First-principles data

HgCu$_{2}$SiSTe$_{3}$ (Cm), In$_{\mathrm{Hg}}$, 1 in 4 / BEEF-vdW / substitution energy: -0.23 eV
NiV2O6 (Amm2), (010) surface, 8.0 Å film / r²SCAN / ionization potential: 7.13 eV
LiSb3O8 (P21/c), neutral O interstitial, 48-atom cell, from the pure elements / MACE-MPA-0 (machine-learned potential) / formation energy: 2.15 eV
GaAl$_{2}$P$_{2}$As (Imm2), (010) slab, 5.9 Å film / GGA-PBEsol / ionization potential: 5.40 eV
AlZr$_{4}$C$_{3}$ (P6$_{3}$/mmc), V$_{\mathrm{C}}^{×}$ (site 2 of 2), 48-atom cell, from the pure elements / r²SCAN / formation energy: 2.73 eV
HfSSe (C2/m), 2D sheet, 5 layers / rVV10 / calculated VBM–CBM gap: 0.64 eV
L1₂-ordered AgPt$_{3}$, vanadium on the Ag site, 1 in 8 / r²SCAN / lattice constant a: 3.956 Å / average bond length at the dopant site (12 nearest neighbors): 2.737 Å / volumetric strain based on volume per atom: -0.842 %
W$_{5}$V$_{3}$ (P4/mmm) / GGA-PBEsol / density of states within about 0.2 eV of the Fermi energy: 0.516 states/eV per atom / modulus of rigidity (Hill average): 105.6 GPa / Young's modulus E in the Hill approximation: 281.0 GPa / elastic constant C$_{11}$: 463.9 GPa / elastic constant C$_{12}$: 180.4 GPa / elastic constant C$_{13}$: 183.1 GPa
Ti$_{6}$CN$_{2}$ (P4$_{2}$/mnm), (001) slab, 13.7 Å film / GGA-PBEsol / density of states within about 0.2 eV of the Fermi energy: 0.756 states/eV per atom
PtBaTe (P6$_{3}$/mmc) / r²SCAN / lattice constant a: 4.667 Å / unit cell dimension c: 9.288 Å / density ρ: 8.719 g cm⁻³ / average nearest-neighbor distance ⟨d$_{NN}$⟩: 2.982 Å / closest atom–atom distance: 2.695 Å
HfY$_{2}$CaAs$_{4}$ (P2/m), Ta$_{\mathrm{Hf}}$, 1 in 4 / vdW-DF2 (remark: doubtful: it includes the strain energy of another functional's geometry) / substitution energy: 1.98 eV
Sn$_{2}$CuMnS$_{6}$ (Pm) / vdW-DF / magnetization M: 0.44 Bohr magnetons per atom
Al$_{6}$CuNi$_{3}$Ru$_{2}$ (P4mm) / WC / density of states within about 0.4 eV of the Fermi energy: 0.427 states/eV per atom
TaCaN$_{2}$ (R-3m), (10-10) slab, 9.1 Å film / r2SCAN+SOC / calculated VBM–CBM gap: 0.00 eV
AgYSeTe (Cmm2), Ag$_{\mathrm{Y}}^{×}$ (next to 4 Se and 2 Te), 32-atom cell, from the pure elements / HSE (remark: doubtful: it includes the strain energy of another functional's geometry) / formation energy: 6.39 eV
SnTi$_{2}$ (P6$_{3}$/mmc), Lu$_{\mathrm{Sn}}$, 1 in 12 / BEEF-vdW (remark: doubtful: it includes the strain energy of another functional's geometry) / substitution energy: 2.11 eV
CuLi$_{2}$AsS$_{4}$ (I-42m), Cd$_{\mathrm{Li}}$, 1 in 8 / r2SCAN+rVV10 / substitution energy: 1.85 eV
SnGeSSe$_{3}$ (P3m1), Bi$_{\mathrm{Ge}}$ (next to 6 Se), 1 in 6 / r2SCAN+D3(BJ) / lattice constant a: 3.705 Å / average bond length at the dopant site (6 nearest neighbors): 2.822 Å / volumetric strain based on volume per atom: 2.424 %
Au$_{2}$KCs$_{3}$P$_{2}$ (Pm), F$_{\mathrm{i}}^{×}$, 32-atom cell, from the pure elements / HSE (remark: doubtful: it includes the strain energy of another functional's geometry) / formation energy: -3.95 eV
Co2Pt2Ni3 (C2/m), (100) surface, 12.0 Å film / GGA-PBEsol / density of states within about 0.2 eV of the Fermi energy: 1.197 states/eV per atom / spin polarization near the Fermi level: -72.93 % / largest local magnetic moment (spin contribution): 1.974 Bohr magnetons
GaSb (R-3m), (11-20) surface, 8.7 Å film / GGA-PBEsol / ionization potential: 4.55 eV; vs experiment: GaSb (F-43m): ionisation energy 4.91 eV
delafossite LaCuO2 (R-3m), Lu substituting for La, 1 in 8 / optB88-vdW (remark: doubtful: it includes the strain energy of another functional's geometry) / substitution energy: 0.16 eV
ZnSn$_{2}$PbS$_{4}$ (P1), Cu$_{\mathrm{Zn}}$, 1 in 4 / r²SCAN / lattice constant a: 3.957 Å / cell length b: 6.830 Å / unit cell dimension c: 7.946 Å / average bond length at the dopant site (4 nearest neighbors): 2.331 Å / volumetric strain based on volume per atom: -1.825 %
Mo$_{2}$TaTi (P4mm), (110) slab, 11.1 Å film / GGA-PBEsol / WF: 4.62 eV
AlZr$_{2}$HfC (Cmc2$_{1}$) / HSE (remark: doubtful: it includes the strain energy of another functional's geometry) / E$_{f}$: -0.71 eV/atom
ZrCa$_{2}$O$_{4}$ (Pbam), (010) slab, 4.9 Å film / r²SCAN / CBM depth below vacuum: 1.26 eV
CaSrPI (R3m) / GGA-PBEsol / E$_{f}$: -1.51 eV/atom
RhTa$_{5}$ (P4/mmm), Sn$_{\mathrm{Ta}}$ (site 2 of 3), 1 in 20 / r²SCAN / substitution energy: -0.06 eV
HgAgSBr (Pmma), As$_{\mathrm{S}}$, 1 in 8 / r2SCAN+SOC (remark: doubtful: it includes the strain energy of another functional's geometry) / substitution energy: 1.31 eV
Co$_{2}$Ge$_{3}$O$_{8}$ (C2/m), (100) slab, 4.8 Å film / r2SCAN+rVV10 / ionization potential: 4.90 eV
K$_{2}$SiP$_{2}$ (Ibam), Al$_{\mathrm{Si}}$, 1 in 6 / revTPSS (remark: doubtful: it includes the strain energy of another functional's geometry) / substitution energy: 0.30 eV
Au$_{2}$RbCs$_{3}$P$_{2}$ (Pm) / HSE (remark: doubtful) / effective mass of electrons: 0.43 m_e